DFT results

gas-phase reaction AsH2 → AsH + H / a collision-limit estimate on r²SCAN-D4//PBE0-D3(BJ) (remark: not checked against measurements) / log10 of an upper bound on the high-pressure rate constant in s⁻¹ (200 °C): -16.3 / log10 of an upper bound on the high-pressure rate constant in s⁻¹ (300 °C): -10.7 / log10 of an upper bound on the high-pressure rate constant in s⁻¹ (400 °C): -6.8
gas-phase reaction WEtF5 → WF5 + Et / a collision-limit estimate on r²SCAN-D4//PBE0-D3(BJ) (remark: not checked against measurements) / log10 of an upper bound on the high-pressure rate constant in s⁻¹ (200 °C): -1.9 / log10 of an upper bound on the high-pressure rate constant in s⁻¹ (300 °C): 2.0 / log10 of an upper bound on the high-pressure rate constant in s⁻¹ (400 °C): 4.7
gas-phase reaction Sn(Me-amd)2 → Sn(Me-amd) + Me-amd, Me-amd: N,N'-dimethylacetamidinato / a collision-limit estimate on ωB97M-V//PBE0-D3(BJ) (remark: not checked against measurements) / log10 of an upper bound on the high-pressure rate constant in s⁻¹ (200 °C): -13.4 / log10 of an upper bound on the high-pressure rate constant in s⁻¹ (300 °C): -7.5 / log10 of an upper bound on the high-pressure rate constant in s⁻¹ (400 °C): -3.4
gas-phase reaction [InMe2(OtBu)]2 → 2 InMe2(OtBu) / a collision-limit estimate on PBE0-D3(BJ) (remark: not checked against measurements) / log10 of an upper bound on the high-pressure rate constant in s⁻¹ (200 °C): -2.1 / log10 of an upper bound on the high-pressure rate constant in s⁻¹ (300 °C): 1.9 / log10 of an upper bound on the high-pressure rate constant in s⁻¹ (400 °C): 4.7
gas-phase reaction GeHBr3 → GeBr3 + H / a collision-limit estimate on ωB97M-V//PBE0-D3(BJ) (remark: not checked against measurements) / log10 of an upper bound on the high-pressure rate constant in s⁻¹ (200 °C): -17.4 / log10 of an upper bound on the high-pressure rate constant in s⁻¹ (300 °C): -11.4 / log10 of an upper bound on the high-pressure rate constant in s⁻¹ (400 °C): -7.2
the gas-phase reaction InMe2(nBu) → InMe2 + nBu / a collision-limit estimate on r²SCAN-D4//PBE0-D3(BJ) (remark: not checked against measurements) / log10 of an upper bound on the high-pressure rate constant in s⁻¹ (200 °C): -4.8 / log10 of an upper bound on the high-pressure rate constant in s⁻¹ (300 °C): -0.5 / log10 of an upper bound on the high-pressure rate constant in s⁻¹ (400 °C): 2.5
gas-phase reaction Cu(acac)2 → Cu(acac) + acac, acac: acetylacetonato / a collision-limit estimate on ωB97M(2)//PBE0-D3(BJ) (remark: not checked against measurements) / log10 of an upper bound on the high-pressure rate constant in s⁻¹ (200 °C): -9.6 / log10 of an upper bound on the high-pressure rate constant in s⁻¹ (300 °C): -4.3 / log10 of an upper bound on the high-pressure rate constant in s⁻¹ (400 °C): -0.6
gas-phase reaction MoF5(OH) → MoF5 + OH / a collision-limit estimate on r²SCAN-D4//PBE0-D3(BJ) (remark: not checked against measurements) / log10 of an upper bound on the high-pressure rate constant in s⁻¹ (200 °C): -16.0 / log10 of an upper bound on the high-pressure rate constant in s⁻¹ (300 °C): -10.1 / log10 of an upper bound on the high-pressure rate constant in s⁻¹ (400 °C): -5.9
gas-phase reaction Cu(MeCp) → Cu + MeCp / a collision-limit estimate on PBE0-D3(BJ) (remark: not checked against measurements) / log10 of an upper bound on the high-pressure rate constant in s⁻¹ (200 °C): -4.6 / log10 of an upper bound on the high-pressure rate constant in s⁻¹ (300 °C): -0.8 / log10 of an upper bound on the high-pressure rate constant in s⁻¹ (400 °C): 1.8
gas-phase reaction InCl2(NMe2) → InCl2 + NMe2 / a collision-limit estimate on CCSD(T)//PBE0-D3(BJ) (remark: not checked against measurements) / log10 of an upper bound on the high-pressure rate constant in s⁻¹ (200 °C): -6.8 / log10 of an upper bound on the high-pressure rate constant in s⁻¹ (300 °C): -2.2 / log10 of an upper bound on the high-pressure rate constant in s⁻¹ (400 °C): 1.0
gas-phase reaction NiBr2 → NiBr + Br / a collision-limit estimate on ωB97M-V//PBE0-D3(BJ) (remark: not checked against measurements) / log10 of an upper bound on the high-pressure rate constant in s⁻¹ (200 °C): -15.3 / log10 of an upper bound on the high-pressure rate constant in s⁻¹ (300 °C): -9.7 / log10 of an upper bound on the high-pressure rate constant in s⁻¹ (400 °C): -5.8
the gas-phase reaction Fe(dmbd)(CO)3 → Fe(CO)3 + dmbd, dmbd: 2,3-dimethylbutadiene / a collision-limit estimate on r²SCAN-D4//PBE0-D3(BJ) (remark: not checked against measurements) / log10 of an upper bound on the high-pressure rate constant in s⁻¹ (200 °C): -8.3 / log10 of an upper bound on the high-pressure rate constant in s⁻¹ (300 °C): -3.2 / log10 of an upper bound on the high-pressure rate constant in s⁻¹ (400 °C): 0.4